Simulation summary

We ran PBEsol on Nb3Si4Zr (Pmm2, orthorhombic) and found that its energy of formation is -0.5 eV per atom.

When ordered Mg0.2Zn0.8O (R3m, rhombohedral) is calculated with PBE, the energy of formation is -1.6 eV per atom.

When Ga3P2As (Cc) is calculated with PBE (remark: doubtful: it includes the strain energy of another functional's geometry), the energy of formation is -0.4 eV per atom.

When GeSe2 (P63/mmc, hexagonal) is calculated with r2SCAN (remark: doubtful: it includes the strain energy of another functional's geometry), the energy of formation is 0.1 eV per atom. As measured, GeSe2 (phase not stated) has a formation enthalpy of -93.2 kJ/mol (single crystal, 298.15 K, mean of two discrepant calorimetric methods, uncertainty 12 kJ/mol, fluorine combustion).

We ran r²SCAN+rVV10 on KO6ScZr2 (Amm2, orthorhombic) (remark: doubtful: it includes the strain energy of another functional's geometry) and found that its energy of formation is -3.4 eV per atom.

When Se3TaTeW (P3m1, trigonal) is calculated with r²SCAN+rVV10, the energy of formation is -0.6 eV per atom.

We ran PBEsol on Cs2Ca2Cl3Br3 (Pmm2) and found that its energy of formation is -2.2 eV per atom.

When Mn5Sn3 (P63/mcm, hexagonal) is calculated with AM05 (remark: doubtful: it includes the strain energy of another functional's geometry), the energy of formation is 0.2 eV per atom.

When VMn2Si (Fm-3m) is calculated with PBEsol, the energy of formation is -0.6 eV per atom.

When OSn (Cmce, orthorhombic) (started as Cmc21) is calculated with LDA (remark: doubtful: it includes the strain energy of another functional's geometry), the energy of formation is -1.4 eV per atom. Measurements on OSn (romarchite, P4/nmm) find a formation enthalpy of -285.8 kJ/mol.

When gamma-MoNi3 is calculated with MACE-MPA-0 (machine-learned potential), the energy of formation is -0.1 eV per atom.

We ran PBE on HfPtTaZn (P4mm, tetragonal) and found that its energy of formation is -0.3 eV per atom.